Within r²SCAN+rVV10, PdIn7Se20 (space group P1) is found to have a ΔE_f of -0.38 eV atom⁻¹.
The (111) surface of Sc2Au2Tl (space group P4/mbm) was studied in r²SCAN+rVV10, where its specific surface energy equals 1.41 J m-2.